DFT results

When GaMnNi4 [C2/m] is calculated with r2SCAN meta-GGA, the E_f is -0.22 eV per atom. We ran r2SCAN meta-GGA on AlGa5La2 [Amm2] and found that its E_f is -0.63 eV per atom. We ran r²SCAN+rVV10 on SiTe2 [Ibam] and found that its computed E_g is 0.36 eV. When CuMn3Sn2S8 [R3m] is calculated with r2SCAN meta-GGA, the magnetic moment per atom is 0.00 Bohr magnetons per atom. When La2GaAl5 [Amm2] is calculated with r2SCAN meta-GGA, the bulk modulus B is 66 GPa. We ran r²SCAN+rVV10 on Ba3S4SnTe [Cmcm] and found that its electric field gradient V_zz at Sn is 1.75 ×10²¹ V/m², its EFG asymmetry parameter η at the Sn site is 0.53, its electric field gradient V_zz at Te is 1.71 ×10²¹ V/m² and its EFG asymmetry parameter η at the Te site is 0.30. We ran r2SCAN meta-GGA on Fe3N8W4 [C2/m] and found that its total DOS at the Fermi energy calculated with SOC is 0.28 per eV per atom and its atomization energy per atom with SOC is 5.87 eV per atom. When C22H24O4S2 [P-1] is calculated with r²SCAN+rVV10 shifted to the HSE06 gap, the direct absorption onset at α = 1 μm⁻¹ is 3.68 eV, the computed excess of the optical onset over the energy gap is 0.39 eV, the direct absorption onset at α = 10 μm⁻¹ is 4.19 eV, the α at 589 nm (direct transitions only) is 0.00 per μm and the theoretical maximum power conversion efficiency of a 0.5 μm thick solar cell from direct absorption is 1.0 %. We ran r2SCAN meta-GGA on Co3Ga2 [P4/mmm] (remark: metallic, and in good metals electrons carry most of the heat) and found that its bulk modulus divided by modulus of rigidity is 2.51, its longitudinal acoustic velocity is 5.54 km/s, its shear sound velocity is 2.83 km/s, its mean sound velocity v_m is 3.17 km/s, its Θ_D is 417 K and its κ_min is 1.2 W/(m K). When VAl [Pmma] is calculated with r2SCAN meta-GGA, the real relative permittivity (n² − k²) at 633 nm is 1.6 and the imaginary relative permittivity (2nk) at 633 nm is 21. We ran r2SCAN meta-GGA on GeHf2 [P-62m] and found that its plasma energy ħω_p is 3.01 eV, its square root of the mean-square Fermi velocity is 4.48 ×10⁵ m/s, its ρ·λ is 24.7 ×10⁻¹⁶ Ω m², its smallest intraband plasma frequency is 1.91 eV, its maximum plasma frequency is 4.45 eV and its ρ × λ (best axis) is 11.0 ×10⁻¹⁶ Ω m². When Ag8Ga2Zn [C2/m] is calculated with r2SCAN meta-GGA, the Ga quadrupolar coupling magnitude is 9.27 MHz and the position of the highest-frequency peak in the gallium NQR spectrum is 4.66 MHz. When BiNiZr3 [P21/m] is calculated with r2SCAN meta-GGA, the E_f is -0.41 eV per atom. We ran r²SCAN+rVV10 on CaYbBr4 [Cmmm] and found that its effective electron mass in the c direction is 0.42 m_e, its b-axis electron effective mass is 0.57 m_e and its conduction-band effective mass along a is 1.4 m_e. When Heusler GeMnPd2 [Fm-3m] is calculated with r2SCAN meta-GGA, the color coordinate L* is 70, the a* (CIELAB colour) is 10, the CIELAB b* is 7 and the metric chroma C*_ab is 13. When Cs3ZrOF5 [I4mm] is calculated with r2SCAN meta-GGA, the electric field gradient V_zz at Zr is -10.8 ×10²¹ V/m², the EFG asymmetry parameter η at the Zr site is 0.00, the Zr quadrupolar coupling magnitude is 45.9 MHz, the position of the highest-frequency peak in the zirconium NQR spectrum is 13.8 MHz, the electric field gradient V_zz at O is -5.24 ×10²¹ V/m² and the EFG asymmetry parameter η at the O site is 0.00. We ran r2SCAN meta-GGA on AcGaPd [P-6m2] and found that its C_abs/V of a small sphere in water (400–700 nm) is 31 μm²/μm³ and its C_abs/V of a small sphere in water (700–1350 nm) is 4.6 μm²/μm³. We ran r²SCAN+rVV10 on Ba2PoF2 [I4/mmm] and found that its E_f is -3.30 eV per atom. We ran r2SCAN meta-GGA on Rh2SiTi [I4/mmm] and found that its stiffness coefficient c11 is 294 GPa, its stiffness coefficient c12 is 247 GPa, its stiffness coefficient c13 is 172 GPa, its stiffness coefficient c33 is 363 GPa, its stiffness coefficient c44 is 64.6 GPa and its stiffness coefficient c66 is 191 GPa. We ran r2SCAN meta-GGA on Fe6GeTi [P4/mmm] and found that its shear modulus G is 57.1 GPa, its elastic modulus (E) is 152 GPa, its Poisson's ratio ν is 0.33, its ρ_calc is 7.67 g cm⁻³, its B is 144 GPa and its elastic anisotropy index Aᵁ is 2.8. When Co2Nb2Y [I4/mmm] is calculated with r2SCAN meta-GGA, the interband ε_2 at 3 eV is 23 and the interband ε_2 at 5 eV is 11. We ran r2SCAN meta-GGA on BeF4Rb2 [Pnma] and found that its distance to the convex hull is 0.0 meV per atom, its energy of cohesion is 4.57 eV per atom and its ρ_calc is 3.73 g cm⁻³. We ran r²SCAN+rVV10 on Cs2GaLiP2 [Ibam] and found that its m_h* (∥ a) is 0.61 m_e, its m_h* (∥ c) is 1.4 m_e and its effective mass of holes in the b direction is 20 m_e. When Br3Hf [P63/mcm] is calculated with r²SCAN+rVV10, the total DOS at the Fermi energy calculated with SOC is 0.27 per eV per atom.